Simulation summary

| Formula | Space group | System | Theory | Remark | Result |
|---|---|---|---|---|---|
| ordered Mg0.5Cd0.5Te0.25Se0.75 | C2 | (30-1)-oriented surface, Mg2Cd2TeSe3 termination above Mg2Cd2TeSe3 | r2SCAN+rVV10 | - | mean in-plane tensile surface stress 0.2 N/m |
| Heusler InPd2Lu | - | (100)-oriented surface, a half layer of Pd termination above LuIn | r2SCAN | - | outward relaxation of surface Pd atoms relative to the slab center -0.25 Å |
| ScPSe3S | P-1 | V_{S} center, at the chemical potential limit most favorable to the defect | r2SCAN+rVV10 with HSE06 band edges | further charges may be stable | defect formation energy at mid-gap 1.08 eV |
| BaSi6N8 | Imm2 | V_{Si} center, 4d position, fractional coordinates 0, 0.37, 0.48 | HSE06 | - | (2-/3-) triple acceptor level above the valence band 2.95 eV; (2-/3-) triple acceptor level below the conduction band 1.57 eV; (3-/4-) transition level above the valence band 4.09 eV; (3-/4-) transition level below the conduction band 0.43 eV |